DFT results

1. RhNb in P4/mmm, Bi dopant on a Nb site, 1 in 16: GGA-PBEsol D(E) averaged from about 0.4 eV below to about 0.4 eV above E_F 0.793 states/eV per atom
2. Ti8CN4 in R-3m, neutral missing Ti atom (4-fold site), 26-atom cell: GGA-PBEsol D(E) averaged from about 0.4 eV below to about 0.4 eV above E_F 0.505 states/eV per atom
3. modified-fluorite ruthenium oxide, W dopant on a Ru site, 1 in 8: r²SCAN+SOC D(E) averaged from about 0.4 eV below to about 0.4 eV above E_F 0.564 states/eV per atom
4. Pt3Au2 in P-3m1, neutral Pt vacancy (next to 6 Au and 6 Pt), 35-atom cell: HSE D(E) averaged from about 0.4 eV below to about 0.4 eV above E_F 0.659 states/eV per atom
5. CuNiTe in F-43m, neutral missing Te atom, 24-atom cell: GGA-PBEsol D(E) averaged from about 0.4 eV below to about 0.4 eV above E_F 0.549 states/eV per atom
6. Zr3MgN4 in I4/mmm, As dopant on a N site (next to 2 Mg and 4 Zr), 1 in 20: HSE D(E) averaged from about 0.4 eV below to about 0.4 eV above E_F 0.180 states/eV per atom
7. ZnPt4Mg3 in I4/mmm, neutral missing Zn atom, 32-atom cell: GGA-PBEsol D(E) averaged from about 0.4 eV below to about 0.4 eV above E_F 0.251 states/eV per atom
8. NiFeB in Ima2: LDA D(E) averaged from about 0.4 eV below to about 0.4 eV above E_F 0.848 states/eV per atom, spin polarization around the Fermi energy -38.48 %, maximum site-projected spin moment 1.792 Bohr magnetons
9. In5Sc3 in Cmmm, neutral missing In atom (site 1 of 3), 32-atom cell: GGA-PBEsol D(E) averaged from about 0.4 eV below to about 0.4 eV above E_F 0.671 states/eV per atom
10. Fe2LaBa3O9 in P-3m1: GGA-PBEsol D(E) averaged from about 0.4 eV below to about 0.4 eV above E_F 0.279 states/eV per atom, spin polarization around the Fermi energy -74.19 %, maximum site-projected spin moment 1.942 Bohr magnetons
11. InRh3 in I4/mmm, Ni dopant on a Rh site (site 2 of 2), 3.7% Ni: r²SCAN D(E) averaged from about 0.4 eV below to about 0.4 eV above E_F 0.991 states/eV per atom
12. RhY3Ge3 in P-1, neutral Ge-on-Rh antisite defect, 28-atom cell: GGA-PBEsol D(E) averaged from about 0.4 eV below to about 0.4 eV above E_F 0.544 states/eV per atom